Computed values

At the r2SCAN+rVV10 level, trimethylaluminium adsorbed on a full inhibitor layer of aniline (bound by aniline + OH* → C6H6N* + H2O; 4.5 per nm²) on amorphous Al2O3 with 7.2 OH per 100 Å² of surface (1.11 nm² of surface per supercell) (remark: one patch of a glass that a learned potential made; the slab has a lower form) shows a nearest-neighbour distance from the molecule's Al to inhibitor C of 2.53 Å, a z(Al, precursor) − z(top heavy atom, undisturbed layer) of 2.0 Å and a q_Bader of the adsorbed molecule of -0.02 e.
At the r2SCAN+rVV10 level, trimethylaluminium adsorbed on a full inhibitor layer of acetic acid (bound by AcOH → C2H3O2* + ½ H2; 6.7 per nm²) on clean (111) facet of Cu (1.48 nm² of surface per supercell) shows a nearest-neighbour distance from the molecule's Al to inhibitor C of 3.13 Å, a z(Al, precursor) − z(top heavy atom, undisturbed layer) of 2.8 Å and a q_Bader of the adsorbed molecule of 0.01 e.